Computed values

| Compound | System | Method | Remark | Minimum removal energy over the sites sampled, any ligands coming from the surface [eV] |
|---|---|---|---|---|
| fluorinated wurtzite ZnO(0001) surface with an initial bridging F coverage of 5.6 nm⁻² and 0.9 O atoms per nm² each replaced by 2 F atoms | removal of one surface atom as ZnF2(g), 1.08 nm² cell | r2SCAN+rVV10 | not checked against measurements; a rebuilt layer, which a real surface needn't reach; an upper bound; the polar slab has an unscreened field | 4.40 |
| Mo(110) + 0.5 ML O (2×1, 3-fold hollow) + 3.6 F(ads) per nm² | removal of one surface atom as Mo(g), 1.12 nm² cell | RPBE//r2SCAN+rVV10 | not checked against measurements; an upper bound | 6.90 |
| α-quartz SiO<sub>2</sub>(0001) with 9.7 geminal silanols per nm², after replacing 9.7 OH per nm² by F | removal of one surface atom as SiF4(g), 1.44 nm² cell | HSE06//r2SCAN+rVV10 | not checked against measurements; an upper bound | 5.58 |
| initially bare diamond(100), with symmetric dimers (2×1), after adsorbing 23.7 H per nm² | removal of one surface atom as CH3(g), 1.01 nm² cell | RPBE//r2SCAN+rVV10 | not checked against measurements; a rebuilt layer, which a real surface needn't reach; an upper bound; r2SCAN+rVV10's magnetism here may be an artefact | 3.40 |
| O/Ge(100), coverage 12.5 O nm⁻², adsorbed on the clean p(2×2) buckled-dimer reconstruction | removal of one surface atom as GeO(g), 1.28 nm² cell | RPBE//r2SCAN+rVV10 | not checked against measurements; a rebuilt layer, which a real surface needn't reach; an upper bound | 1.73 |
| initially bare NiSi(010) surface (Pnma, shortest axis b) at an adsorbed F coverage of 10.6 nm⁻² | removal of one surface atom as Ni(g), 1.13 nm² cell | RPBE//r2SCAN+rVV10 | not checked against measurements; a rebuilt layer, which a real surface needn't reach; an upper bound; the starting surface has a lower form | 4.93 |
| bare Si0.5Ge0.5(100), with buckled dimers (p(2×2)) | removal of one surface atom as Si(g), 1.23 nm² cell | RPBE//r2SCAN+rVV10 | not checked against measurements; an upper bound; one random arrangement of the alloy | 4.77 |
| Br/Si(100), coverage 10.2 Br nm⁻², adsorbed on the clean p(2×2) buckled-dimer reconstruction | removal of one surface atom as SiBr4(g), 1.18 nm² cell | rev-vdW-DF2//r2SCAN+rVV10 | not checked against measurements; a rebuilt layer, which a real surface needn't reach; an upper bound | 1.23 |
| rearranged OH-bearing amorphous InGaZnO<sub>4</sub> slab with 5.2 Br atoms per nm² in place of OH | removal of one surface atom as ZnBr2(g), 1.16 nm² cell | r2SCAN+rVV10 | not checked against measurements; a rebuilt layer, which a real surface needn't reach; an upper bound; one patch of a glass that a learned potential made | 3.50 |
| initially bare W(110), after adsorbing 4.7 O per nm² | removal of one surface atom as WO2(g), 0.85 nm² cell | r2SCAN+rVV10 | not checked against measurements; an upper bound | 10.75 |
| O-covered Al(110) at a coverage of 6.7 O atoms/nm², starting from the clean surface | removal of one surface atom as Al(g), 0.90 nm² cell | rev-vdW-DF2//r2SCAN+rVV10 | not checked against measurements; a rebuilt layer, which a real surface needn't reach; an upper bound | 4.18 |
| initially clean AlN(10-10) after adsorption of 6.5 F atoms per nm² | removal of one surface atom as AlF3(g), 0.93 nm² cell | rev-vdW-DF2//r2SCAN+rVV10 | not checked against measurements; a rebuilt layer, which a real surface needn't reach; an upper bound | 6.94 |
| pristine rutile TiO<sub>2</sub>(110) after adsorption of 7.8 HBr/nm² | removal of one surface atom as TiBr4(g), 1.15 nm² cell | r2SCAN+rVV10 | not checked against measurements; an upper bound; sensitive to the slab's thickness | 2.00 |
| initially clean NiAl(110) after adsorption of 13.0 H atoms per nm² | removal of one surface atom as AlH3(g), 0.92 nm² cell | r2SCAN+rVV10 | not checked against measurements; an upper bound | 3.64 |
| fluorinated rutile SnO2(110), with 4.7 terminal F and 4.7 bridging F per nm², after adsorbing 1.6 HF per nm² | removal of one surface atom as H2O(g), 1.29 nm² cell | HSE06//r2SCAN+rVV10 | not checked against measurements; an upper bound; sensitive to the slab's thickness | 4.08 |
| GaN(0001) with a mixed termination of 75% Ga–OH and 25% Ga–H<sub>2</sub>O, after Cl replaces 8.6 × 10¹⁴ OH per cm² | removal of one surface atom as GaCl3(g), 1.05 nm² cell | HSE06//r2SCAN+rVV10 | not checked against measurements; a rebuilt layer, which a real surface needn't reach; an upper bound; the polar slab has an unscreened field; the starting surface has a lower form | 2.19 |